{"compound": "chalcopyrite CuBSe₂", "method": "DFT-r2SCAN", "volume [Å³/atom]": 16.9}